Computed values

[detailed balance with unit sticking on r²SCAN+rVV10//rev-vdW-DF2] Pt(MeCp)(CH3)3 adsorbed on Pt(111) (remark: the same calculation in rev-vdW-DF2 missed its lab check on binding energies): log10 of the desorption rate constant in s⁻¹ (200 °C) = -0.9, log10 of the desorption rate constant in s⁻¹ (300 °C) = 2.5, log10 of the desorption rate constant in s⁻¹ (400 °C) = 4.8
[detailed balance with unit sticking on optB88-vdW//rev-vdW-DF2] Si3H8 adsorbed on Si-terminated TiSi(210) (axes b < c < a) (remark: the same calculation in rev-vdW-DF2 missed its lab check on binding energies; an adsorbate has partly split): log10 of the desorption rate constant in s⁻¹ (200 °C) = -3.5, log10 of the desorption rate constant in s⁻¹ (300 °C) = 0.5, log10 of the desorption rate constant in s⁻¹ (400 °C) = 3.3
[detailed balance with unit sticking on rev-vdW-DF2] AlBr* on Mo(111) (remark: this method missed its lab check on binding energies; some starts fell apart, so it may be short-lived): log10 of the desorption rate constant in s⁻¹ (200 °C) = -21.9, log10 of the desorption rate constant in s⁻¹ (300 °C) = -15.3, log10 of the desorption rate constant in s⁻¹ (400 °C) = -10.7
[detailed balance with unit sticking on rev-vdW-DF2] SiBr4 adsorbate on the silicon-terminated (111) face of TiSi2 in the C54 structure (remark: this method missed its lab check on binding energies): log10 of the desorption rate constant in s⁻¹ (200 °C) = 12.2, log10 of the desorption rate constant in s⁻¹ (300 °C) = 12.8, log10 of the desorption rate constant in s⁻¹ (400 °C) = 13.3